{"formula": "a-HfO₂ with a surface OH coverage of 6.7 per nm²", "case": "reaction Hf(NEtMe)4 → HfC12H32N4(H)* (in which the surface's O-H bond parts, with what it took from the surface in brackets; Hf(NEtMe)4 = tetrakis(ethylmethylamido)hafnium) at a full inhibitor layer of bis(dimethylamino)dimethylsilane (bound by SiMe2(NMe2)2 + H* → SiC4H12N* + C2H7N; 1.7 per nm²), 1.19 nm² supercell, gas pressure 10 Pa", "xc": "transition-state theory on ωB97M-V//r2SCAN+rVV10", "remark": "not checked against measurements; a product has no bond to the surface, and might desorb; one patch of a glass that a learned potential made; the product can fall back, so it assumes a further step that takes 1 s; with estimated vibrations", "log10 of the net rate per site in s⁻¹ at 150 °C, for this reaction in the absence of competing ones": -8.4, "log10 of the net rate per site in s⁻¹ at 250 °C, for this reaction in the absence of competing ones": -10.3, "log10 of the net rate per site in s⁻¹ at 350 °C, for this reaction in the absence of competing ones": -11.6}
{"formula": "a-SiO₂ with a surface OH coverage of 4.1 per nm²", "case": "reaction [C8H18O3P]* + Mo(CO)6 → [C8H18O3P]Mo(CO)5* + CO at a full inhibitor layer of octylphosphonic acid (bound by OctPO3H2 + OH* → PC8H18O3* + H2O; 4.1 per nm²), slab cell with a surface area of 1.45 nm²", "xc": "ωB97M-V//r2SCAN+rVV10", "remark": "not checked against measurements; one patch of a glass that a learned potential made; the slab has a lower form", "ΔE, separated reactants → adsorbed products [eV]": 2.42, "net reaction energy with reactants and products at infinite separation [eV]": 2.10}
{"formula": "bare Ru(0001) slab", "case": "reaction Hf(NMe2)4 → Hf(NMe2)3* + NMe2* (Hf(NMe2)4 = tetrakis(dimethylamido)hafnium) at a full inhibitor layer of butylsilane (bound by SiH3(nBu) → SiC4H10* + H2; 6.3 per nm²), 1.57 nm² supercell, gas pressure 10 Pa", "xc": "transition-state theory on r2SCAN+rVV10", "remark": "not checked against measurements; a surface atom is drawn up, over an unknown barrier; from a constrained structure, not a true saddle; its electronic state is in doubt; the final products' energy is unknown; the inhibitors move aside, over an unknown barrier; the reference layer relaxed to a lower form; with estimated vibrations", "log10 of the net rate per site in s⁻¹ at 150 °C, for this reaction in the absence of competing ones": -81.3, "log10 of the net rate per site in s⁻¹ at 250 °C, for this reaction in the absence of competing ones": -67.1, "log10 of the net rate per site in s⁻¹ at 350 °C, for this reaction in the absence of competing ones": -57.3}
{"formula": "a-Si₃N₄ surface bearing 4.3 NH₂ groups and 4.3 NH groups per nm²", "case": "reaction Ru(tmm)(CO)3 → Ru(tmm)(CO)2* + CO (Ru(tmm)(CO)3 = tricarbonyl(trimethylenemethane)ruthenium) at a full inhibitor layer of octylphosphonic acid (bound by OctPO3H2 + NH2* → PC8H18O3* + NH3; 4.3 per nm²), less one molecule per cell,, 1.16 nm² supercell, gas pressure 10 Pa", "xc": "transition-state theory on HSE06-D3(BJ)//r2SCAN+rVV10", "remark": "not checked against measurements; a lower path may exist; a structure isn't fully relaxed; energies may be too low, as the slab itself rearranged; from a constrained structure, not a true saddle; its edge-sharing tetrahedra may be unusually reactive; one patch of a glass that a learned potential made; the reference layer relaxed to a lower form; the slab has a lower form; with estimated vibrations", "log10 of the rate constant from the adsorbed state in s⁻¹ at 250 °C": -53.2}
{"formula": "bare W(110)", "case": "reaction HfCp(NMe2)3 → C11H22HfN3* + H* (by C-H scission; HfCp(NMe2)3 = (cyclopentadienyl)tris(dimethylamido)hafnium) at a full inhibitor layer of (dimethylamino)dimethyl(octyl)silane (bound by SiMe2(nOct)(NMe2) → SiC11H26N* + CH3*; 1.3 per nm²), 1.48 nm² cell, gas at 10 Pa", "xc": "transition-state theory on optB88-vdW//r2SCAN+rVV10", "remark": "not checked against measurements; an unconfirmed saddle; assumes that the H is carried off; with estimated vibrations", "log10 of the net rate per site in s⁻¹ at 150 °C, for this reaction in the absence of competing ones": -5.9, "log10 of the net rate per site in s⁻¹ at 250 °C, for this reaction in the absence of competing ones": -6.2, "log10 of the net rate per site in s⁻¹ at 350 °C, for this reaction in the absence of competing ones": -6.3}
{"formula": "clean (100)-oriented TiN surface", "case": "reaction MoO2Cl2 → MoO2Cl* + Cl* at a full inhibitor layer of 1,2-ethanedithiol (bound by ethanedithiol → C2H5S2* + ½ H2; 3.4 per nm²), less one molecule per cell,, slab cell with a surface area of 1.78 nm²", "xc": "r2SCAN+rVV10", "remark": "an unconfirmed saddle; the reference layer relaxed to a lower form", "interatomic distance between the reacting molybdenum and chlorine atoms at the transition state [Å]": 2.80, "interatomic distance between the reacting chlorine and titanium atoms at the transition state [Å]": 2.67}
{"formula": "bare Cu(100)", "case": "tetrakis(dimethylamido)hafnium adsorbed on a full inhibitor layer of butanethiol (bound by BuSH → C4H9S* + ½ H2; 5.9 per nm²), less one molecule per cell,, 1.01 nm² cell", "xc": "r2SCAN+rVV10", "remark": "not checked against measurements; the reference layer relaxed to a lower form", "E_ads of the molecule (negative = bound) [eV]": -0.68}
{"formula": "bare Mo(110) slab", "case": "reaction MoCl5 → MoCl4* + Cl* at a full inhibitor layer of 1,3-diisopropylimidazol-2-ylidene (bound by IiPr → C9H15N2* + ½ H2; 2.0 per nm²), slab cell with a surface area of 1.54 nm²", "xc": "rev-vdW-DF2//r2SCAN+rVV10", "remark": "not checked against measurements; from a constrained structure, not a true saddle; the reference layer relaxed to a lower form", "apparent activation energy relative to the separated reactants [eV]": -1.87}